* hexagonal Au₂Cr (P6₃/mmc): DFT-LDA (remark: not the ground state) average DOS within approximately ±0.2 eV of the Fermi level 1.096 states/eV per atom, largest single-site spin moment (m_max) 0.000 μ_B, spin polarization near E_F 29.80 %
* cubic AlGeNi (F-43m): AM05 average DOS within approximately ±0.2 eV of the Fermi level 0.339 states/eV per atom, average Fermi velocity 8.997 10⁵ m/s
* hexagonal N₄Ta₃Zr (P-6m2): GGA-PBEsol average DOS within approximately ±0.2 eV of the Fermi level 0.272 states/eV per atom
* monoclinic Cu₂NiSn₄ (C2/m), +1% [001] uniaxial strain: HSE06 hybrid DFT average DOS within approximately ±0.2 eV of the Fermi level 0.277 states/eV per atom